Computed values

| formula | space group | system | method | thermoelectric power of the undoped compound at 300 K, with relaxation time inversely proportional to the density of states [μV K⁻¹] |
|---|---|---|---|---|
| ordered HfTe0.75Se1.25 | Pm | temperature: 300, bands: hse06 | Boltzmann transport with scattering in proportion to the density of states (r2SCAN's bands fitted to HSE06's, with spin-orbit coupling) | 183 |